{"compound": "2Ga+1Al-backed N dangling-bond trap near Si3N4 on polar-face Al0.25Ga0.75N", "system": "1.0 Å into the Al0.25Ga0.75N from interface 2, the N face, (000-1), of Al0.25Ga0.75N against Si3N4, total charge 0, reaction: N• + H2 → N-H + H", "method": "RPBE", "remark": "one path at one site in one model; the bonds that change differ from those named; the released atom ends up bonded, not free; an end point may not be fully relaxed; more than one step, with one saddle converged; not checked against measurements", "saddle-point energy relative to the neutral dangling bond and H2 at infinite separation [eV]": 1.29}
{"compound": "near-interface N dangling bond with three Ga back bonds for SiO2 on polar-oriented GaN", "system": "0.8 Å into the GaN from interface 2, the N face, (000-1), of GaN against SiO2, total charge 0, reaction: N• + H2 → N-H + H", "method": "r²SCAN+rVV10", "remark": "one path at one site in one model; not checked against measurements", "saddle-point energy relative to the neutral dangling bond and H2 at infinite separation [eV]": 0.50, "final-state energy, EFS, with the bare neutral dangling bond and H2 in the gas phase as the energy zero [eV]": -0.17, "reaction energy referenced to isolated reactants, with the products fully separated [eV]": -0.23}
{"compound": "a Ga dangling bond (backed by three N) near the interface of Si3N4 on the polar faces of GaN", "system": "0.6 Å into the GaN from interface 1, the Ga face, (0001), of GaN against Si3N4, total charge 0, reaction: Ga• + H2 → Ga-H + H", "method": "RPBE", "remark": "one path at one site in one model; a route with other bond changes is lower; the released atom ends up bonded, not free; an end point may not be fully relaxed; not checked against measurements", "saddle-point energy relative to the neutral dangling bond and H2 at infinite separation [eV]": 1.75}
{"compound": "unsaturated bond on a Si atom bonded to three O atoms, close to the interface of SiO2 on Si(110)", "system": "4.3 Å into the amorphous SiO2 from interface 2, total charge 0, reaction: Si• + H2 → Si-H + H", "method": "RPBE", "remark": "one path at one site in one model; no saddle lies above both ends; the same calculation in HSE06 missed its lab check", "saddle-point energy relative to the neutral dangling bond and H2 at infinite separation [eV]": 0.93}